Calculated properties

We ran PBEsol on In2AsP (space group P-4m2) (remark: doubtful: it includes the strain energy of another functional's geometry) and found that its formation energy referenced to the F-43m phases of InAs and InP is 6.228 meV per atom.